First-principles data

orthorhombic ordered Hf0.5Ti0.5Ge in Cmmm
functional: PBEsol
DOS within ~0.2 eV of EF: 0.473 states/eV per atom